Calculated properties

According to ωB97M-V/SMD//B3LYP-D4, aqueous-phase Si–O bond scission in the SiO₂ model cluster Si(OSiH₃)₂(OH)-OSiH₃ by H2O with the assistance of F⁻ (3 further explicit waters, etchant at 1 mol/L, an alternative to the lowest path found, associative path) (remark: this method missed its lab check) has a Gibbs energy barrier at 25 °C (largest rise from the reactants or any minimum reached first) of 76.0 kJ/mol.
At the LC-ωPBE-D3(BJ)/SMD//B3LYP-D4 level, OH⁻ attack on Si(OSiH₃)₂(SiH₃)–H (molecular model of native silicon oxide) in water with rupture of the Si–H bond (3 further explicit waters, etchant at 1 mol/L, associative path) (remark: this method missed its lab check) shows a Gibbs energy barrier at 25 °C (largest rise from the reactants or any minimum reached first) of 43.1 kJ/mol and a log10 of the Eyring rate per bond in s⁻¹ (25 °C, 1 mol/L of etchant) of 5.2.